First-principles data

hexagonal C₂SiZr [P6₃mc] by GGA-PBE => average electron effective mass 0.24 m₀